Calculated properties

cubic NbCoNi$_4$ (space group F$\bar{4}$3m)
functional: DFT-r2SCAN
atomic volume: 11.8 Å³/atom

monoclinic TaWAs$_2$ (space group P2$_1$/c), (2,2) superlattice
functional: rSCAN
remark: doubtful: it includes the strain energy of another functional's geometry
enthalpy of formation: -0.30 eV atom⁻¹

rhombohedral ordered Mg$_{0.5}$Cd$_{0.5}$GeP$_2$ (space group R3m), (1,1) superlattice
functional: MGGAC
near-Fermi-level density of states (DOS, window half-width ≈ 0.4 eV): 0.125 states/eV per atom

rhombohedral Cr$_3$Mo$_3$Si$_2$ (space group R32), (1,1) superlattice
functional: mBEEF
enthalpy of formation: -0.13 eV atom⁻¹

Li2TiCrSe4 (space group P2/m)
functional: DFT-r2SCAN
enthalpy of formation: -1.25 eV atom⁻¹

orthorhombic ordered NbSe$_{0.5}$S$_{0.5}$ (space group Pmm2), (4,4) superlattice
functional: DFT-PBEsol
near-Fermi-level density of states (DOS, window half-width ≈ 0.4 eV): 0.647 states/eV per atom

trigonal Au$_2$InSn (space group P$\bar{3}$m1), (2,2) superlattice
functional: PET-OMAD-S (machine-learned potential)
compression modulus: 85 GPa

Ta2NiIrP2 (space group Pmn21), 2 + 2 superlattice
functional: DFT-HSE06
calculated electronic band gap: 0.00 eV

Sc3TiNiPt (space group Pmma), 2 + 2 superlattice
functional: DFT-HSE06
near-Fermi-level density of states (DOS, window half-width ≈ 0.4 eV): 0.583 states/eV per atom

rhombohedral ordered Mo$_{1.5}$W$_{1.5}$Ge (space group R32), (1,1) superlattice
functional: DFT (LDA)
remark: doubtful: it includes the strain energy of another functional's geometry
enthalpy of formation: -0.05 eV atom⁻¹

tetragonal LaLuV$_2$O$_8$ (space group I$\bar{4}$m2), (1,1) superlattice
functional: PET-MAD-S 1.6 (machine-learned potential)
Debye temperature from elastic constants: 375.1 K

AmOCl (space group P4/nmm)
functional: PBEsol+U+SOC
maximum local spin moment: 5.678 Bohr magnetons
largest magnitude of the atomic orbital moment μ$_L$: 2.073 Bohr magnetons

trigonal TiCrMo$_2$C$_2$N$_2$ (space group P$\bar{3}$m1), (2,2) superlattice
functional: PET-OMat-S (machine-learned potential)
compression modulus: 318 GPa

orthorhombic CoNiFe$_2$ (space group Imm2)
functional: EAM (force field)
compression modulus: 147 GPa

PbAt$_2$, sheet, bilayer, 180° twist, At on top of At
functional: DFT (LDA)
calculated lowest direct bandgap: 2.023 eV

tetragonal YZnAsO (space group P4/nmm)
functional: DFT-r2SCAN
atomic volume: 17.2 Å³/atom

cubic TaFe$_4$Zn (space group F$\bar{4}$3m)
functional: DFT-PBEsol
calculated electronic band gap: 0.00 eV

rhombohedral ordered ScAs$_{0.5}$Sb$_{0.5}$ (space group R$\bar{3}$m)
functional: vdW-DF3-opt2
remark: doubtful: it includes the strain energy of another functional's geometry
enthalpy of formation: -1.20 eV atom⁻¹

hexagonal Zr$_6$MnInBi (space group P$\bar{6}$)
functional: DFT-r2SCAN
cell length a: 7.990 angstrom
c: 3.569 angstrom
mass density: 7.793 g/cm^3
average nearest-neighbor distance: 2.856 angstrom
mean separation ⟨d⟩ between zirconium and its 2 closest neighbors: 2.830 angstrom

triclinic ZnSnGePBi (space group P1)
functional: BLYP
remark: doubtful: it includes the strain energy of another functional's geometry
enthalpy of formation: 0.14 eV atom⁻¹

Zr2Ti2Ag (space group Cmmm), 1 + 1 superlattice
functional: MVS
near-Fermi-level density of states (DOS, window half-width ≈ 0.4 eV): 1.011 states/eV per atom

tetragonal SrPd$_2$GaSi (space group P4/nmm)
functional: DFT-r2SCAN
cell length a: 4.356 angstrom
c: 10.10 angstrom
mass density: 6.903 g/cm^3
average nearest-neighbor distance: 2.653 angstrom
mean separation ⟨d⟩ between palladium and its 4 closest neighbors: 2.519 angstrom

ZnSnO$_3$, sheet, parallel bilayer, O-on-Zn stacking
functional: r2SCAN+D3(BJ)
bilayer binding energy: 0.542 J/m²

Hf2Ni8AgHg (space group Pmn21), 2 + 2 superlattice
functional: PET-OMat-S (machine-learned potential)
compression modulus: 175 GPa